Simulation summary

When a surface Y atom (bonded to 5 O, and to O of the adsorbate; 1.5 Å below the adsorbate-free surface's top heavy atom) beside reacted EtOH (split into C2H5O (on Y) and H (on O)) on hydroxylated bixbyite Y2O3(111), with 3.1 bridging OH per nm² (coverage 0.52 per nm²) is calculated with PBEsol ΔSCF on r²SCAN+rVV10 geometries (remark: its lab check passed, but had no case like this; other products may be lower; less sure for a transition metal in a compound), the binding energy offset of the yttrium 3d5/2 photoemission peak from the substrate's own peak is 0.13 eV.